Computed values

When PbHg3SSe3 (space group P3m1) (-3% biaxial strain in the (0001) plane) is calculated with vdW-DF3-opt2, the energy relative to the unstrained cell is 11.19 meV/atom and the mean in-plane stress, positive in tension is -1.952 GPa.

We ran PET-OMat-S (machine-learned potential) on Sn3GeSi8 (space group Cm) (-0.75% uniaxial strain along [001]) and found that its energy relative to the unstrained cell is 0.351 meV/atom and its uniaxial stress, positive in tension is -0.584 GPa.

When SnIBr2 (space group C2/m) (-2% biaxial strain in the (001) plane) is calculated with r2SCAN+D3(BJ), the energy relative to the unstrained cell is 2.327 meV/atom and the mean in-plane stress, positive in tension is -0.433 GPa.

We ran MACE-MPA-0 (machine-learned potential) on Ga2Al3O8 (space group C2/m) (-1% uniaxial strain along [100]) and found that its energy relative to the unstrained cell is 0.509 meV/atom and its uniaxial stress, positive in tension is -1.604 GPa.